Formula, Symmetry, Method, Computed bandgap [eV]
YPt₂Cu₃, Imm2, r2SCAN meta-GGA, 0.00
Rb4C12(CO3), Pm, r2SCAN+rVV10, 0.00